{"formula": "rock-salt SrSe", "sg": "#225", "case": "under uniaxial strain of -1.2% in the [001] direction", "xc": "PBE+D3(BJ)", "remark": "doubtful", "electron effective mass [electron masses]": 0.38}
{"formula": "ZrPCl", "sg": "#115", "case": "under an applied pressure of 2 GPa", "xc": "TPSS", "electron effective mass [electron masses]": 0.23}
{"formula": "ZnLa2P2Te", "sg": "#187", "xc": "DFT-PBE", "electron effective mass [electron masses]": 0.61}
{"formula": "anti-K2NiF4-type Ca4As2O", "case": "under uniaxial strain of -1% in the [001] direction", "xc": "DFT-PBE", "electron effective mass [electron masses]": 0.27}
{"formula": "Cs2AgCuO2", "sg": "C2/m", "xc": "DFT-PBEsol", "remark": "doubtful", "electron effective mass [electron masses]": 1.06}
{"formula": "Al7InN8", "sg": "#65", "xc": "DFT-PBE", "remark": "doubtful", "electron effective mass [electron masses]": 0.39}
{"formula": "HfZrS4", "sg": "#156", "xc": "LDA (VWN)", "electron effective mass [electron masses]": 0.67}
{"formula": "Ba2ZnWO6", "sg": "Fm-3m", "xc": "GLLB-SC", "electron effective mass [electron masses]": 2.09}
{"formula": "BaCaHf2O6", "sg": "#6", "xc": "DFT-PBEsol", "electron effective mass [electron masses]": 0.56}
{"formula": "CaSnPbCl6", "sg": "P312", "case": "+2.4% biaxial strain in the (0001) plane, other dimensions held", "xc": "revTPSS", "electron effective mass [electron masses]": 0.69}
{"formula": "ZrSn3S8", "sg": "#166", "xc": "DFT-PBE", "electron effective mass [electron masses]": 0.48}
{"formula": "TaSbO5", "sg": "#107", "xc": "DFT-PBE", "electron effective mass [electron masses]": 0.94}
{"formula": "Ga2GeSiO7", "sg": "#8", "xc": "optB88-vdW", "electron effective mass [electron masses]": 0.33}
{"formula": "PbGa2O4", "sg": "Cc", "case": "+0.75% biaxial strain in the (001) plane", "xc": "GLLB-SC", "remark": "doubtful", "electron effective mass [electron masses]": 0.92}
{"formula": "Rb3As5O9", "sg": "#157", "case": "lattice parameters set to Cs3As5O9 values", "xc": "DFT (LDA)", "electron effective mass [electron masses]": 0.65}
{"formula": "Pb4Nb2O9", "sg": "P-3m1", "case": "at 8 GPa", "xc": "DFT-PBEsol", "electron effective mass [electron masses]": 0.60}
{"formula": "Na3HF2", "sg": "#12", "case": "+1.6% uniaxial deformation along [100], cell otherwise fixed", "xc": "DFT-PBE", "electron effective mass [electron masses]": 1.02}
{"formula": "PbHgS2", "sg": "R3m", "xc": "GLLB-SC", "electron effective mass [electron masses]": 0.24}
{"formula": "Sn3N4", "sg": "#159", "xc": "DFT-PBEsol", "electron effective mass [electron masses]": 0.10}
{"formula": "Cd4Zn2SSe5", "sg": "P3m1", "case": "-0.5% biaxial strain in the (0001) plane", "xc": "DFT-r2SCAN", "electron effective mass [electron masses]": 0.11}
{"formula": "Sc2O3", "sg": "#12", "case": "under uniaxial strain of -2.4% in the [001] direction", "xc": "DFT-PBEsol", "electron effective mass [electron masses]": 2.89}
{"formula": "BaSrZr2O6", "sg": "#25", "case": "under uniaxial strain of -0.5% in the [010] direction", "xc": "DFT-r2SCAN", "electron effective mass [electron masses]": 0.63}
{"formula": "matlockite (PbFCl)", "sg": "#129", "xc": "DFT-PBE", "electron effective mass [electron masses]": 0.46}
{"formula": "ZrGePbO6", "sg": "#3", "xc": "DFT-PBE", "remark": "doubtful", "electron effective mass [electron masses]": 1.66}
{"formula": "TaNb2VO10", "sg": "#6", "case": "under uniaxial strain of -2% in the [010] direction", "xc": "DFT-r2SCAN", "electron effective mass [electron masses]": 1.98}
{"formula": "Pb2ZrTiO6", "sg": "#99", "case": "(100) biaxial strain, ε = -3%", "xc": "GLLB-SC", "remark": "doubtful", "electron effective mass [electron masses]": 0.45}
{"formula": "Cd3Zn3S5Se", "sg": "#8", "xc": "DFT-PBEsol", "electron effective mass [electron masses]": 0.13}
{"formula": "cubic SrSnO3", "sg": "#221", "xc": "DFT-PBEsol", "electron effective mass [electron masses]": 0.17}
{"formula": "ZnPb2O3", "case": "two-dimensional crystal", "xc": "r2SCAN+rVV10", "electron effective mass [electron masses]": 0.50}
{"formula": "Be5ZnO6", "sg": "#8", "xc": "DFT-PBE", "electron effective mass [electron masses]": 0.58}
{"formula": "NaCrSe2", "sg": "#166", "xc": "PBEsol+U", "electron effective mass [electron masses]": 0.33}
{"formula": "Ge2ZrTiO6", "sg": "#225", "xc": "DFT (LDA)", "electron effective mass [electron masses]": 0.27}